## alpha-dimagnesium tricarbide, Mg-site Br, 1 of 16 replaced
DFT-r2SCAN results
net spin magnetic moment per cell: 1 μB
maximum site-projected spin moment: 0.147 μB

## MgZn3SeTe3 in R3m, neutral Zn on the Te site (site 3 of 3), supercell size: 32 atoms
DFT-HSE06 results
remark: doubtful
net spin magnetic moment per cell: 0.250 μB
maximum site-projected spin moment: 0.034 μB

## AgC2N2H4S in P-1, neutral missing H atom (site 1 of 4), supercell size: 60 atoms
MGGAC results
net spin magnetic moment per cell: 1.012 μB
maximum site-projected spin moment: 0.521 μB

## 2H-tungsten telluride, W-site Ti, doped with 5.56% titanium
r2SCAN+rVV10 results
remark: doubtful: the moment doesn't fit the electron count, so bands are partly filled on this k-mesh
net spin magnetic moment per cell: 1 μB
maximum site-projected spin moment: 0.181 μB

## HfP2S6 in Fdd2, Te substituting for P, 1 in 8
r2SCAN+D3(BJ)-ATM results
remark: doubtful: it relaxed to a cell whose proportions differ from the given one's by over 8%
net spin magnetic moment per cell: 1 μB
maximum site-projected spin moment: 0.168 μB

## Li3VF6 in C2/c, neutral V-on-Li antisite (site 5 of 5), 60-atom cell
r2SCAN+rVV10 results
net spin magnetic moment per cell: 16 μB
maximum site-projected spin moment: 2.233 μB

## MgCdZnO3 in P-4m2, N substituting for O (next to 2 Cd and 2 Zn), 1 in 24
PBEsol+D3(BJ) results
net spin magnetic moment per cell: 1 μB
maximum site-projected spin moment: 0.571 μB

## monoclinic indium orthotantalate, O-site C (next to 1 In and 2 Ta), 1 of 16 replaced
DFT-PBEsol results
net spin magnetic moment per cell: 2 μB
maximum site-projected spin moment: 1.085 μB

## VB2F8 in C2/m, neutral Cu interstitial defect, supercell size: 33 atoms
rVV10 results
net spin magnetic moment per cell: 10 μB
maximum site-projected spin moment: 2.572 μB

## tetragonal dimagnesium cobalt pentahydride, neutral Mg on the Co site, supercell size: 32 atoms
DFT (LDA) results
remark: doubtful
net spin magnetic moment per cell: 0.000 μB
maximum site-projected spin moment: 0.000 μB

## Rh2O3(II)-type aluminium oxide, Al-site Cd, 1 of 16 replaced
optB88-vdW+U+SOC results
net spin magnetic moment per cell: 0.998 μB
maximum site-projected spin moment: 0.174 μB
largest magnitude of the atomic orbital moment μL: 0.009 μB

## KH2CoPO5 in Pmn21, P-site Si, 1 of 4 replaced
r2SCAN+rVV10 results
net spin magnetic moment per cell: 13 μB
maximum site-projected spin moment: 2.792 μB